Computed values

compound & system & method & remark & result \\
\hline
hexagonal lanthanum sesquioxide & Ge–Ge complex (Ge$_\text{La}$–Ge$_\text{La}$), charge state -2, at the O site coordinated by 4 La at 2.37–2.45 Å & DFT-r2SCAN & such values missed their lab check & O 1s initial-state CLS (binding-energy scale, perfect-crystal reference) of one atom at a distance of 5.2 Å from the defect centre -0.27 eV; O 1s initial-state CLS (binding-energy scale, perfect-crystal reference) of one atom at a distance of 6.2 Å from the defect centre -0.41 eV \\
hafnon (hafnium(IV) silicate) & substitutional Sr on the Hf site (Sr$_\text{Hf}$), growth conditions chosen to minimise the dopant's formation energy, chemical potentials of -6.17 eV (Sr) and -9.45 eV (Hf) referenced to the elements & r2SCAN with HSE06 band edges & not checked against measurements & formation energy at the VBM for charge state 0 6.74 eV; formation energy at the VBM for charge state -2 8.19 eV; midgap formation energy 0.94 eV \\
a-InGaZnO (In:Ga:Zn = 5:1:3) & O atom (bonded to 3 In and 1 Zn at 2.04 to 2.26 Å), melt-quench model no. 5, without defects & HSE06 on r2SCAN geometries & such values missed their lab check; a learned potential made the glass & ¹⁷O quadrupolar coupling constant C_Q 1.73 MHz \\
the reaction NiCp2* → Ni(Cp)* + (Cp)* on Ni/Si-terminated NiSi(111) precovered with 3.9 I per nm² & 1.54 nm² cell & r2SCAN+rVV10//rev-vdW-DF2 & the same calculation in rev-vdW-DF2 missed its lab check on clean surfaces' barriers; the layer rearranges into a higher form than its reference, and a lower one may exist; DFT didn't follow the whole path & transition-state energy relative to the adsorbed reactant 1.27 eV \\
silylation channel of the gas-phase SnCl$_2$ + SiH$_2$Cl$_2$ reaction leading to Sn(SiHCl$_2$)Cl + HCl & - & ωB97M-V//ωB97X-D3(BJ) & - & κ$_{Eck}$ at 100 °C for the highest-lying TS 1.6; κ$_{Eck}$ at 200 °C for the highest-lying TS 1.3; κ$_{Eck}$ at 300 °C for the highest-lying TS 1.2; κ$_{Eck}$ at 400 °C for the highest-lying TS 1.2 \\
amorphous Ga-Zn oxide (Ga:Zn = 1:1) & O atom (neighbours Ga at 1.89 Å (which has 3 O), Ga at 1.90 Å (4 O), Zn at 1.95 Å (4 O); 3.06 Å from the defect) at an O vacancy with one H 3.2 Å away (charge 0; as H on metal; the missing O was bonded to 2 Ga and 1 Zn; the metals nearest to the vacant site are Ga at 1.6 Å, Zn at 1.7 Å, Zn at 2.6 Å, Ga at 3.1 Å and Ga at 3.2 Å) & LAK on r2SCAN geometries & not checked against measurements; a learned potential made the glass; this form is never the stable one in HSE06 & ¹⁷O isotropic hfcc -40.6 MHz; smallest-magnitude ¹⁷O A-tensor principal component -30.5 MHz; intermediate-magnitude ¹⁷O A-tensor principal component -30.7 MHz; largest-magnitude principal value of the ¹⁷O hyperfine tensor -60.6 MHz \\
a single W adatom on Ti(0001) under 1.5% of biaxial tension & - & transition-state theory on PBEsol & not checked against measurements; functionals disagree on its spin; the prefactor is assumed, and may be tenfold off; only a scale, as the barrier is under 3 kT & surface-diffusion hop rate per path, lowest-barrier direction, 400 °C 8.4e+11 s⁻¹ \\
a-InGaZnO (In:Ga:Zn = 1:2:1) & Ga atom (with a share of the trapped electrons; neighbours O at 1.92, 1.92 and 1.99 Å; nearest metal In at 2.72 Å; 2.61 Å from the defect) at interstitial H (charge -1; as a hydroxyl; nearest metals Ga at 2.3 Å, Ga at 2.4 Å, In at 2.5 Å, Ga at 2.6 Å and In at 2.9 Å) & DFT-r2SCAN & such values missed their lab check; a learned potential made the glass; metals trap two of the electrons, and in HSE06 such forms are almost never as stable as charge +1; includes a lasting rearrangement of the glass & ⁷¹Ga quadrupolar coupling constant C_Q 24.0 MHz; quadrupolar asymmetry 0.64 \\